| Crystal | Symmetry | Case | Method | Remark | Result | observed |
|---|---|---|---|---|---|---|
| Al3CoNi2 | P4/mmm | constrained to the Pt2CoAl3 lattice | MACE-MPA-0 (machine-learned potential) | - | bulk modulus K 84 GPa | - |
| HgMg2SSe2 | Cmc21 | - | r2SCAN | - | Θ_D (elastic) 214.6 K | - |
| RbAg2TlSe2 | P-3m1 | - | GAM | - | modulus of rigidity (Hill average) 11.75 GPa; isotropic Young's modulus in the Voigt–Reuss–Hill (VRH) scheme 30.19 GPa; elastic stiffness coefficient c11 53.33 GPa; elastic stiffness coefficient c12 24.37 GPa; elastic stiffness coefficient c13 11.29 GPa | - |
| SiGe4 | R-3m | +2% biaxial strain in the (11-20) plane, other dimensions held | Tersoff (force field) | - | strain energy 10.48 meV/atom; ⟨σ_∥⟩ (tension positive) 3.641 GPa | - |
| V5TaC4 | P4/m | - | v2-sregTM | - | calculated E_gap 0.00 eV | - |
| Ba2HfO4 | I4/mmm | - | BEEF-vdW | - | modulus of rigidity (Hill average) 59.18 GPa; isotropic Young's modulus in the Voigt–Reuss–Hill (VRH) scheme 150.1 GPa; elastic stiffness coefficient c11 218.7 GPa; elastic stiffness coefficient c12 54.33 GPa; elastic stiffness coefficient c13 62.24 GPa | - |
| GaZnMn2 | P4/mmm | - | PET-OMat-S (machine-learned potential) | without LO-TO splitting | highest phonon wavenumber at q = 0 (without LO–TO splitting) 254 1/cm | - |
| PtLi2Sr | Cmcm | - | SOGGA | - | density of states within about 0.2 eV of the Fermi energy 0.300 states/eV per atom | - |
| HfTiSi4 | F222 | -1.2% biaxial strain in the (001) plane | r2SCAN | - | density of states within about 0.2 eV of the Fermi energy 0.320 states/eV per atom; ⟨σ_∥⟩ (tension positive) -4.235 GPa | - |
| Ti4SiC2N3 | R3m | - | LDA | doubtful: it includes the strain energy of another functional's geometry | formation energy per atom -1.49 eV atom⁻¹ | - |
| orpiment (As2S3) | - | +2% biaxial strain in (010), no Poisson relaxation | HSE06+D3(BJ) | - | calculated E_gap 2.85 eV | unstrained As2S3 (orpiment, P21/c): band gap = 2.6 eV (approximate) |
| AlIn4P3As2 | Imm2 | - | r2SCAN | - | crystallographic density D_x 4.738 g cm⁻³; mean nearest-neighbour (NN) spacing 2.502 Å; lattice parameter a 4.162 Å; b lattice parameter 20.89 Å; unit-cell parameter c 5.876 Å; average distance from the In site to its 4 nearest neighbors 2.591 Å | - |